Simulation summary

| compound | symmetry | functional | remark | Pockels tensor component r22 (electronic part) [pm/V] | Pockels tensor component r11 (electronic part) [pm/V] |
|---|---|---|---|---|---|
| Ca₇H₁₂Cl₂ | P-6, #174 | DFT (r2SCAN) | signs depend on the cell's orientation | -0.03 | -0.05 |